Computed values

Formula & Space group & Case & Functional & Result \\
\hline
4H-SiC & P63mc & Ag on Si's site, 4H polytype, charge -2, spin 1/2, on the hexagonal site of Si, about C1 symmetry, nucleus: C with 4 Si at 1.87 to 1.90 Å, 2.91 Å from the atom with the most spin & PBEsol on HSE06 geometries & isotropic ¹³C hyperfine coupling constant 11.0 MHz; dipolar ¹³C hyperfine coupling constant T (A∥ = a$_{iso}$ + 2T) 5.87 MHz; Voronoi spin population of the atom 0.051 electrons \\
C (carbon) & Fd-3m, No. 227 & B–C defect pair ($\mathrm{B_{C}}$–$\mathrm{C_{i}}$), charge 0, spin 1/2, about Cs symmetry, nucleus: C with 2 C at 1.25 to 1.35 Å and 1 B at 1.54 Å, part of the defect and with the most spin & HSE06 & isotropic ¹³C hyperfine coupling constant 96.2 MHz; dipolar ¹³C hyperfine coupling constant T (A∥ = a$_{iso}$ + 2T) 78.4 MHz; Voronoi spin population of the atom 0.660 electrons; s contribution to the site's PAW-sphere spin magnetisation 0.027 electrons; PAW-sphere p spin population of the atom 0.436 electrons \\